According to hybrid DFT (HSE06), an As atom occupying an O lattice site in α-Al2O3 (charge 0, spin 1/2, about C2 symmetry, nucleus: Al with 5 O at 1.76 to 2.17 Å and 1 As at 2.15 Å, 2.15 Å from the atom with the most spin, mean of 2 alike) (remark: the isotropic part lacks core polarization) has a smallest-magnitude principal value of the ²⁷Al hyperfine tensor of -22.6 MHz, an intermediate-magnitude principal component of A(²⁷Al) of -25.2 MHz and a largest-magnitude principal component of A(²⁷Al) of -26.3 MHz.